Compound & Space group & Method & Result \\
\hline
Ca2Ir4GeSi3 & P-4m2 & r2SCAN & bulk modulus 163 GPa \\
ordered Na1.5Li0.5HfSe3 & C2/m & HSE06 & computed band gap 2.25 eV \\